NbSn2 (P6_222), no spin by DFT-r2SCAN => ΔE_f -0.09 eV per atom
In6O8(O2) (P2_1/c) by DFT-r2SCAN => ΔE_f -1.64 eV per atom
Gd2MoO5 (P4_2/m) by DFT-r2SCAN => ΔE_f -3.12 eV per atom
Be(SCN)2 (C2) by r²SCAN+rVV10 => ΔE_f -0.06 eV per atom
TaFe2As3 (P63/mmc) by r²SCAN+rVV10 => ΔE_f -0.23 eV per atom
Ba2CoAs2 (Ibam) by DFT-r2SCAN => ΔE_f -0.93 eV per atom
LaMnSi (P4/nmm) by DFT-r2SCAN => ΔE_f -0.61 eV per atom
Mn3CoSb5 (P6_3/mmc) by r²SCAN+rVV10 => ΔE_f -0.14 eV per atom
As2Se3 (R-3m) by r²SCAN+D4 => ΔE_f -0.10 eV per atom; vs measured: As2Se3 (phase not stated): formation enthalpy = -102.6 kJ/mol, or -0.2127 eV/atom
SrCaLu2O5 (P2_1/m) by DFT-r2SCAN => ΔE_f -3.51 eV per atom
La2FeGe4 (Amm2) by DFT-r2SCAN => ΔE_f -0.63 eV per atom
CoAuSe2 (R-3m), no spin by r²SCAN+rVV10 => ΔE_f -0.25 eV per atom
Sm2CuO4 (Cmce) by r²SCAN+U => ΔE_f -2.97 eV per atom
SnMo2O5 (P2_1/c) by r²SCAN+rVV10 => ΔE_f -1.96 eV per atom
ZrNb3Mn8 (P3m1), no spin by DFT-r2SCAN => ΔE_f 0.16 eV per atom
Mg2NiB2 (P4/mbm) by DFT-r2SCAN => ΔE_f 0.00 eV per atom
Sc6MnNi (P-4) by DFT-r2SCAN => ΔE_f -0.07 eV per atom
KNaBaMgI6 (Cc) by DFT-r2SCAN => ΔE_f -1.60 eV per atom
Pr2Cd6O8(O2) (C2/m) by DFT-r2SCAN => ΔE_f -1.80 eV per atom
SrTi3Au5 (Pmma) by DFT-r2SCAN => ΔE_f -0.53 eV per atom
Nb2Fe3Zn (P6_3/mmc) by r²SCAN+rVV10 => ΔE_f -0.07 eV per atom
Ag2OF (P2_1/c) by DFT-r2SCAN => ΔE_f -0.64 eV per atom
Ca2Pd2Te (R-3m) by DFT-r2SCAN => ΔE_f -1.03 eV per atom
W2Ge (P2_1/m) by DFT-r2SCAN => ΔE_f 0.10 eV per atom